First-principles data

Within r²SCAN ΔSCF on r²SCAN+rVV10 geometries, a surface Al atom (bonded to 3 O, and to Cl of the adsorbate; 0.5 Å above the adsorbate-free surface's top heavy atom) beside reacted Si2Cl6 (split into Cl5Si2 (on Al and O) and Cl (on Al)) on bare, unpassivated (0001) surface of the α polymorph of Al2O3 (surface concentration Γ = 0.73 nm⁻²) (remark: its lab check passed, but had no case like this; other products may be lower) is found to have an aluminum 2p3/2 core-electron binding energy shift (ΔCEBE) from the same level in the substrate of 0.12 eV, an Al 2p3/2 initial-state shift vs. the substrate line of -0.06 eV and a final-state (screening) contribution to the Al 2p3/2 binding energy shift from the substrate line of 0.18 eV.